First-principles data

r²SCAN on HSE06 geometries predicts that the Ti–Y complex (Ti_Al–Y_Al) in 2H-AlN (charge -1, spin 1, about Cs symmetry, nucleus: Al with 4 N at 1.81 to 1.92 Å, 3.32 Å from the atom with the most spin, mean of 2 alike) has a spin density integrated over the atom's Voronoi cell of 0.010 electrons.
DFT-LDA gives tetragonal ZrO2:La,W (P42/nmc, 12.5% La and 6.25% W relative to all cations) (fully relaxed, single Zr26La4W2O64 SQS) (remark: the same calculation in r2SCAN+rVV10 missed its lab check; the tetragonal cell is distorted, and is tetragonal only on average) a total energy relative to the ferroelectric orthorhombic phase (Pca21) of -45.9 meV per formula unit.